Computed values

In2Ga5As6Sb in R3m by PET-OMat-S (machine-learned potential) -> lowest zone-center optical phonon frequency (negative if imaginary) 26.61 cm-1
Sc4AuAg2In in R-3m by PBEsol -> lowest zone-center optical phonon frequency (negative if imaginary) 40.12 cm-1
LiZnIn in C2/m by PET-OMAD-S (machine-learned potential) -> lowest zone-center optical phonon frequency (negative if imaginary) 51.57 cm-1
FeCo3Ni3 in P6_3/m by PBEsol -> lowest zone-center optical phonon frequency (negative if imaginary) 169.5 cm-1
V2PdNi3 in P4/mmm by PBEsol -> lowest zone-center optical phonon frequency (negative if imaginary) 97.45 cm-1
CS2 in P4_2/mnm, 0.5 GPa by LDA -> lowest zone-center optical phonon frequency (negative if imaginary) 63.38 cm-1
Zr2Au4Cd3 in C2/m by PET-MAD-S 1.6 (machine-learned potential) -> lowest zone-center optical phonon frequency (negative if imaginary) 35.06 cm-1
Sn2Se3 in R-3m by r2SCAN+rVV10 -> lowest zone-center optical phonon frequency (negative if imaginary) 17.69 cm-1
In3P2As in I-4m2 by PBEsol -> lowest zone-center optical phonon frequency (negative if imaginary) 52.98 cm-1
TaNi6Sb in P4/mmm by HSE06 -> lowest zone-center optical phonon frequency (negative if imaginary) 106.2 cm-1
Hf3Ta2N5 in C2/m by PET-OMAD-S (machine-learned potential) -> lowest zone-center optical phonon frequency (negative if imaginary) 70.80 cm-1
CaCoNiSi2 in I-4m2 by r²SCAN -> lowest zone-center optical phonon frequency (negative if imaginary) 202.0 cm-1
CaVIrGe2 in I-4m2 by SevenNet-l3i5 (machine-learned potential) -> lowest zone-center optical phonon frequency (negative if imaginary) 45.49 cm-1
Co2NiIn in P4/mmm by HSEsol -> lowest zone-center optical phonon frequency (negative if imaginary) 113.8 cm-1
RbCdBiBr6 in P312 by PET-OMAD-S (machine-learned potential) -> lowest zone-center optical phonon frequency (negative if imaginary) 19.60 cm-1
Zr4PtIn3 in P4/mmm by PBEsol -> lowest zone-center optical phonon frequency (negative if imaginary) 52.87 cm-1